Within HSE, TiGeO4 (I-4) is found to have a crystal density of 2.384 g/cc, a c-axis lattice parameter of 8.094 Å and a mean bond length between the Ti site and its 4 nearest neighbours of 1.794 Å. VReSe3Te (Pm) was studied in mTASK, where its average DOS within approximately ±0.2 eV of the Fermi level equals 0.236 states/eV per atom. Within HSE06+D3, CH4N2Se (P21212) (at 3 gigapascals) is found to have a computed smallest direct gap of 3.854 eV and a direction-averaged hole mass m_h (harmonic mean) of 0.900 m_e. L10 NiFe was studied in SevenNet-l3i5 (machine-learned potential), where its ΔH_f equals -0.10 eV atom⁻¹. C3H5AuClN (P21/m) (at 2 gigapascals) was studied in r2SCAN+D3(BJ), where its V/N equals 10.7 Å³ per atom. Within r²SCAN, Be4Zn2Se5Te (P3m1) (-0.5% biaxial strain in the (0001) plane) is found to have an energy relative to the unstrained structure of 0.547 meV per atom and an average in-plane stress (tensile positive) of -0.798 GPa. TaNbCo4 (P-6m2) was studied in r²SCAN, where its ΔH_f equals -0.10 eV atom⁻¹. Within GGA-PBEsol, Ir3Ag4Cu (P2/m) (on the lattice of Co3Ag4Cu) is found to have a reflectivity at 589 nm of 70.72 %, a refractive index at 589 nm of 2.283, a k at 589 nm of 4.517, a refractive index at 193 nm of 1.241 and a k at 193 nm of 1.638. CrGa2Sb2 (Ibam) was studied in PBEsol+DMFT, where its largest persistent d-electron local moment in the paramagnet equals 2.189 μB and its max. d-shell μ_inst equals 2.780 μB. NiAg3Cu4 (P2/m) was studied in r²SCAN, where its V/N equals 13.5 Å³ per atom. NiMoF6 (R-3) was studied in evGW+BSE, where its E_B of the lowest-lying direct exciton equals 3.247 eV and its lowest optically allowed excitonic transition energy equals 3.915 eV. Within GGA-PBEsol, PuPd2Si2 (I4/mmm) (under biaxial strain of +2.4% in the (110) plane, other dimensions fixed) (remark: doubtful) is found to have an energy relative to the unstrained structure of 18.74 meV per atom. Fe2ZnSi (P4/mmm) (+1.5% uniaxial deformation along [001]) was studied in TM, where its V/N equals 11.0 Å³ per atom. Within MVS, LaZn2GeC (Cmcm) is found to have an average DOS within approximately ±0.2 eV of the Fermi level of 0.430 states/eV per atom. Within PET-OMat-S (machine-learned potential), MgAgAlSe3 (Cm) (-1% uniaxial strain along [010]) is found to have an energy relative to the unstrained structure of 0.418 meV per atom and a σ_uniaxial (tensile > 0) of -0.502 GPa. Within GGA-PBEsol, BaPtSi3 (I4mm) (-1.5% biaxial strain in the (001) plane) (remark: without LO-TO splitting) is found to have a highest-frequency Γ mode without LO–TO splitting of 353 cm^-1.